Calculated properties

| Compound | Symmetry | Theory | Incompressibility [GPa] |
|---|---|---|---|
| Zr2CoGe2 | C2/m | DFT-r2SCAN | 147 |